{"compound": "hydroxylated m-HfO2(001) (7.6 bridging OH nm⁻²) after exchange of 7.6 OH nm⁻² for Cl", "system": "lateral cell area of 1.05 nm²", "method": "r2SCAN+rVV10", "mean Bader charge before the modification (surface Hf bonded to 2 Cl of the added atoms) [e]": 2.71, "mean Bader charge after the modification (surface Hf bonded to 2 Cl of the added atoms) [e]": 2.64, "mean length of the intact back bonds to O before the modification (surface Hf bonded to 2 Cl of the added atoms) [Å]": 2.154, "mean length of the intact back bonds to O after the modification (surface Hf bonded to 2 Cl of the added atoms) [Å]": 2.086}
{"compound": "initially clean amorphous InGaZnO4 with 6.0 O atoms per nm² each replaced by 2 F", "system": "lateral cell area of 1.16 nm²", "method": "r2SCAN+rVV10", "remark": "one patch of a glass that a learned potential made", "mean Bader charge before the modification (surface Zn bonded to 2 F of the added atoms) [e]": 1.28, "mean Bader charge after the modification (surface Zn bonded to 2 F of the added atoms) [e]": 1.39, "mean length of the intact back bonds to O before the modification (surface Zn bonded to 2 F of the added atoms) [Å]": 1.986, "mean length of the intact back bonds to O after the modification (surface Zn bonded to 2 F of the added atoms) [Å]": 1.978}
{"compound": "a rearranged form of bare β-Ga2O3(010), after adsorbing 15.3 HCl per nm²", "system": "1.37 nm² cell", "method": "r2SCAN+rVV10", "remark": "a rebuilt layer, which a real surface needn't reach", "mean Bader charge before the modification (surface Ga bonded to 1 Cl of the added atoms) [e]": 1.97, "mean Bader charge after the modification (surface Ga bonded to 1 Cl of the added atoms) [e]": 1.96, "mean length of the intact back bonds to O before the modification (surface Ga bonded to 1 Cl of the added atoms) [Å]": 1.922, "mean length of the intact back bonds to O after the modification (surface Ga bonded to 1 Cl of the added atoms) [Å]": 1.959}
{"compound": "initially bare Cu(110), after adsorbing 1.4 H per nm²", "system": "0.72 nm² cell", "method": "r2SCAN+rVV10", "mean Bader charge before the modification (surface Cu bonded to 1 H of the added atoms) [e]": -0.01, "mean Bader charge after the modification (surface Cu bonded to 1 H of the added atoms) [e]": 0.10, "mean length of the intact back bonds to Cu before the modification (surface Cu bonded to 1 H of the added atoms) [Å]": 2.490, "mean length of the intact back bonds to Cu after the modification (surface Cu bonded to 1 H of the added atoms) [Å]": 2.507}